Computed values

We ran r²SCAN on half-Heusler MgPtSb (remark: not checked against measurements) and found that its Mg-s fraction of the projected DOS at the Fermi energy is 2 %, its Mg p contribution to the projected density of states at the Fermi level is 5 %, its Pt-s fraction of the projected DOS at the Fermi energy is 3 %, its Pt p contribution to the projected density of states at the Fermi level is 9 %, its Pt d-orbital share of the PDOS at E$_F$ is 25 % and its Sb-s fraction of the projected DOS at the Fermi energy is 3 %. We ran optB88-vdW//r2SCAN+rVV10 on the reaction [C6H5N]H* + Hf(MeCp)2Me(OMe) → [C6H5N]Hf(MeCp)2(OMe)* + CH4 (Hf(MeCp)2Me(OMe) = methoxo(methyl)bis(methylcyclopentadienyl)hafnium) at a full inhibitor layer of aniline (bound by aniline → C6H6N* + ½ H2; 2.0 per nm²) on pristine W(110) (1.48 nm² of surface per supercell) (remark: not checked against measurements; a spectator ligand has slipped on or left its metal) and found that its E$_{TS}$ relative to the separated reactants is 0.22 eV and its activation energy from the adsorbed state is 1.41 eV. We ran GGA-PBEsol on tetragonal (P42/nmc) HfO2 with La on 6.25% of the cation sites, Al on 6.25% of the cation sites and compensating vacancies on 3.12% of the O sites (stress-free, one quasi-random Hf28La2Al2O62 cell) (remark: the same calculation in r2SCAN+rVV10 missed its lab check; the tetragonal cell is distorted, and is tetragonal only on average) and found that its mean strain-clamped static permittivity, electronic plus ionic is 26.7, its smallest principal component of the clamped static dielectric tensor is 23.8, its intermediate principal static dielectric constant at constant strain is 27.4 and its ε$_{max}$^S (static, largest principal value) is 28.9. When W ad-cluster of 4 atoms on Ir(111) (no reaction with the surface) is calculated with GGA-PBEsol (remark: the same calculation in r2SCAN+rVV10 missed its lab check), the energy of the heaped or upright form less the flat-lying form is 1.10 eV. When an inhibitor layer of butylphosphonic acid (bound by BuPO3H2 → PC4H10O3* + ½ H2) on bare TiN(100) slab (1.78 nm² of surface per supercell) is calculated with rev-vdW-DF2//r2SCAN+rVV10 (remark: r2SCAN+rVV10 missed its lab check on layers' densities and losses; its electronic state is in doubt), the differential adsorption reaction energy per molecule, 3.9 → 4.5 molecules/nm² (negative = exothermic) is -3.22 eV, the differential adsorption reaction energy per molecule, 4.5 → 5 molecules/nm² (negative = exothermic) is -2.96 eV, the differential adsorption reaction energy per molecule, 5 → 5.6 molecules/nm² (negative = exothermic) is -3.01 eV and the differential adsorption reaction energy per molecule, 5.6 → 6.2 molecules/nm² (negative = exothermic) is 7.27 eV. When Ga dopant on the Al sublattice at the (21-30)-plane 180° domain wall in wurtzite AlN (IDB* domain wall, kink-to-kink distance 2½ cells, step carried by the kinks already present, charge state q = 0, planar defect density of 1 per 82 Å² of wall) is calculated with HSE06 on r2SCAN+rVV10 geometries (remark: not checked against measurements), the E$_a$ for the wall step through the defect, easier direction is 1.020 eV, the energy barrier for the domain wall to step through the defect in the harder direction is 1.021 eV, the E$_a$ for domain-wall motion past the defect (overall, easy direction) is 1.119 eV, the overall barrier to wall passage through the defect, higher-barrier direction is 1.120 eV and the domain-wall motion barrier without the defect, for the same wall area is 1.011 eV. We ran r²SCAN on ZrO$_2$ in the antipolar orthorhombic Pbca structure with a non-compensated O vacancy content of 6.25% (per O site) (supercell of Zr$_{32}$O$_{60}$, σ$_{ij}$ = 0 for all components) (remark: not checked against measurements) and found that its minimum pseudocubic lattice parameter is 5.051 Å, its intermediate edge length of the pseudocubic cell is 5.058 Å and its longest pseudocubic lattice constant is 5.270 Å. We ran rev-vdW-DF2//r2SCAN+rVV10 on HfCl$_4$ on pristine hexagonal wurtzite ZnO(10-10) (0.75 intact molecules per nm²) (remark: not checked against measurements) and found that its E$_{ads}$ (negative for stable adsorption) is -3.44 eV.